Calculated properties

At the hybrid DFT (HSE06) level, SrAlSiN3 (Cc, #9) shows a theoretical energy gap of 4.60 eV.
According to DFT (r2SCAN), K3Au3Sb2 (R-3m, #166) has a theoretical energy gap of 1.25 eV.
At the hybrid DFT (HSE06) level, Mg4ScPS4 (Cm) shows a theoretical energy gap of 1.09 eV.
According to DFT-PBE, Sr2AgAuGe2 (P-6m2, #187) has a theoretical energy gap of 0.00 eV.